Calculated properties

According to r2SCAN meta-GGA, a two-dimensional crystal of monoclinic LiBiBr4 [C2/m] (2 layers) has a calculated direct gap E_g,dir of 3.026 eV. At the PBE+D3(BJ) level, a (0001)-oriented alpha-gallium oxide surface [R-3c] (6.8 Å film) shows a calculated direct gap E_g,dir of 2.935 eV. Experimentally, bulk Ga2O3 (corundum, R-3c) has a smallest direct gap of 5.32 eV. At the HSE06@PBE level, a two-dimensional crystal of monoclinic Bi3SbTe6 [Pm] (2 layers) shows a calculated direct gap E_g,dir of 0.804 eV. At the PBE+D3(BJ) level, a (110)-oriented beta-silicon carbide surface (7.7 Å film, hydrogen-capped) shows a calculated direct gap E_g,dir of 2.174 eV. In experiments on bulk SiC (cubic, F-43m), the smallest direct gap is 6.0 eV (300 K). According to HSE06@PBE, a two-dimensional crystal of γ-indium sulfide (2 layers) has a calculated direct gap E_g,dir of 1.756 eV. Measurements on bulk In2S3 (β, tetragonal, spinel type, I41/amd) find a smallest direct gap of 2.03 eV. According to DFT-LDA, rhombohedral PbSnSTe [R3m] has a calculated direct gap E_g,dir of 0.208 eV. According to r²SCANh, a (110)-oriented zinc-blende SiGe surface [F-43m] (17.8 Å film, hydrogen-capped) has a calculated direct gap E_g,dir of 1.562 eV. According to DFT (PBE), a (110)-oriented cubic boron arsenide surface (15.2 Å film) has a calculated direct gap E_g,dir of 1.506 eV. Experiment gives bulk BAs (F-43m) a smallest direct gap of 4.12 eV (298 K, ellipsometry).